First-principles data

Within r²SCAN, an O atom (bonded to 2 Ga and 1 Zn; 2.81 Å from the defect) at an O vacancy holding one H (charge -1; as H on metal; the missing O was bonded to 1 In, 2 Ga and 1 Zn; nearest metals Ga at 2.0 Å, Zn at 2.0 Å, Ga at 2.2 Å, In at 2.4 Å and Zn at 3.3 Å) in InGaZnO<sub>4</sub> in the amorphous phase (remark: not checked against measurements; a learned potential made the glass; it may ionize in a larger cell; metals trap two of the electrons, and in HSE06 such forms are almost never as stable as charge +1; without the cell's charged background, about 0.2 eV higher per unit of positive charge; with the core hole its sign may differ) is found to have an initial-state O 1s binding-energy shift (relative to its element's mean in the defect-free film) of 0.40 eV and an initial-state O 1s binding-energy shift (relative to the same atom without the defect) of -0.07 eV.